1. NiCoIr₂Si₄ [Pm, No. 6], shear strain of +3.6% between the [001] and [010] directions: r2SCAN meta-GGA (remark: doubtful) density of states within about 0.2 eV of the Fermi level 0.223 states/eV per atom
2. WLiO₃ [R3̄c, No. 167]: GGA-PBE density of states within about 0.2 eV of the Fermi level 0.281 states/eV per atom, shear modulus (Hill average) 90.61 GPa, Young's modulus (Hill average) 224.1 GPa, elastic constant C11 259.9 GPa, elastic constant C12 44.17 GPa, elastic constant C13 107.0 GPa